AlB2-type MnB2 [P6/mmm], Al substituting for Mn, 1 in 8
functional: DFT-r2SCAN
remark: not the ground state; doubtful
total magnetic moment per cell: 20.61 μB

Ga<sub>3</sub>MgBa, thin film exposing the (100) face, thickness ~14 Å, Al replacing the outermost Ga atoms
functional: DFT-PBEsol
workfunction: 3.52 eV

GaCo<sub>2</sub>W [P4/mmm], neutral Ga<sub>W</sub>, 32-atom simulation cell
functional: DFT-PBEsol
density of states within about 0.4 eV of the Fermi energy: 0.655 states/eV per atom

Zn<sub>3</sub>AuCa (110) surface [Cmcm], 10.2-Å-thick slab
functional: DFT-PBEsol
density of states within about 0.2 eV of the Fermi energy: 0.463 states/eV per atom

CrMnYSi<sub>2</sub> [I-4m2], Lu<sub>Y</sub>, 1 in every 5 substituted
functional: HSE03
density of states within about 0.4 eV of the Fermi energy: 0.307 states/eV per atom
spin polarisation near the Fermi level: 23.50 %
total magnetic moment per cell: 1.283 μB
maximum local spin moment: 4.007 μB

Ni<sub>5</sub>Co<sub>4</sub> [I4/mmm]
functional: DFT-HSE06
remark: doubtful: it includes the strain energy of another functional's geometry
formation energy from the elements: -0.09 eV per atom

Hf<sub>4</sub>SSe<sub>3</sub>Te<sub>4</sub> [Pm], neutral V<sub>Se</sub> (site 2 of 3), 24-atom simulation cell, with respect to the elemental phases
functional: rev-vdW-DF2
remark: doubtful: it includes the strain energy of another functional's geometry
formation enthalpy: 4.16 eV

Al<sub>2</sub>InIr<sub>3</sub> [P4/mmm], Si<sub>In</sub>, 1 in every 4 substituted
functional: DFT (LDA)
remark: doubtful
density of states within about 0.4 eV of the Fermi energy: 0.246 states/eV per atom

MnCs<sub>3</sub>O<sub>3</sub> [P1], Ba<sub>Cs</sub> (5-fold site), 1 in every 12 substituted
functional: r2SCAN+rVV10
total magnetic moment per cell: 1 μB
maximum local spin moment: 3.220 μB

AgCu<sub>3</sub>Ac<sub>4</sub>O<sub>4</sub>SeS<sub>3</sub> [Cm]
functional: DFT-HSE06
average distance from Cu to its 6 nearest neighbors: 2.597 angstrom
average distance from Ag to its 6 nearest neighbors: 2.690 angstrom

MgZrRh [Pnma]
functional: PET-MAD-S 1.6 (machine-learned potential)
remark: without LO-TO splitting
highest phonon wavenumber at q = 0 (without LO–TO splitting): 367 1/cm

NiTa2Se6, sheet
functional: DFT-r2SCAN
length of lattice vector a: 3.408 angstrom
b lattice parameter: 18.56 angstrom
vertical distance between the top and bottom atoms: 3.756 angstrom

Sn<sub>4</sub>CuAuCo<sub>2</sub> (10-10) surface [P-3m1], 3.5-Å-thick slab
functional: DFT-HSE06
density of states within about 0.2 eV of the Fermi energy: 0.401 states/eV per atom
spin polarisation near the Fermi level: 9.01 %
maximum local spin moment: 2.049 μB

WMoNb<sub>10</sub> [C2/m]
functional: DFT-HSE06
density of states within about 0.4 eV of the Fermi energy: 0.998 states/eV per atom

Bi<sub>2</sub>S<sub>2</sub>Te [R-3m], two-dimensional structure, 1 layer thick
functional: r2SCAN+rVV10
formation energy from the elements: -0.30 eV per atom

wurtz-stannite Cu<sub>2</sub>MgSiSe<sub>4</sub>, Be<sub>Cu</sub>, 1 in every 8 substituted
functional: DFT-HSE06
remark: doubtful: the cell isn't fully relaxed
calculated widest gap in the density of states around E<sub>F</sub>: 1.937 eV
calculated ε(lowest unoccupied) − ε(highest occupied): 0.000 eV

IrZrAs [P31m]
functional: DFT-HSE06
density of states within about 0.4 eV of the Fermi energy: 0.437 states/eV per atom

Ga<sub>3</sub>PdSr<sub>3</sub> [P-1]
functional: DFT-HSE06
density of states within about 0.4 eV of the Fermi energy: 0.564 states/eV per atom

CrSCl [P3m1], two-dimensional structure, 3L
functional: DFT-HSE06
remark: doubtful
electron affinity (EA): 6.21 eV

AgAu<sub>3</sub>Sc<sub>2</sub> (110) surface [P4mm], 7.4-Å-thick slab
functional: r2SCAN+SOC
remark: doubtful: it includes the strain energy of another functional's geometry
surface formation energy: 1.21 J/m2

YNiCu [Pmma]
functional: DFT-PBEsol
density of states within about 0.4 eV of the Fermi energy: 0.697 states/eV per atom

In<sub>2</sub>PAs (010) surface [Cm], 10.6-Å-thick slab
functional: DFT-r2SCAN
valence band maximum below the vacuum level: 5.24 eV

Sn<sub>2</sub>Pd<sub>2</sub>La (010) surface [C2/m], 13.6-Å-thick slab
functional: DFT-r2SCAN
surface formation energy: 1.21 J/m2

InAgTe<sub>2</sub> (010) surface [Pna2<sub>1</sub>], 9.1-Å-thick slab
functional: MACE-MPA-0 (machine-learned potential)
surface formation energy: 0.20 J/m2